Ba4 Mo2 O3 S5 (C2/m) by PET-MAD-S 1.6 (machine-learned potential) → Debye temperature (elastic) 335.8 K
CdIn4P4Se (R3m) by PBEsol → Debye temperature (elastic) 267.7 K
Ta3Mn3Co3AlGa2 (Imm2) by r2SCAN → Debye temperature (elastic) 490.8 K
Co5 Rh2 (R-3m) by PBEsol → Debye temperature (elastic) 508.4 K
Ag2 In2 Se1 Te3 (C2) by r2SCAN → Debye temperature (elastic) 164.0 K
V5W3 (Cmmm) by HISS → Debye temperature (elastic) 343.2 K
Br2 Cl2 Cs2 Mg1 (I4/mmm) by LDA → Debye temperature (elastic) 160.4 K, ΔH_mix relative to Cs2MgCl4 (I4/mmm) and Cs2MgBr4 (I4/mmm) -19.92 meV per atom
Al4 Se2 Si1 Sn1 (I-4) by HSE06 → Debye temperature (elastic) 343.5 K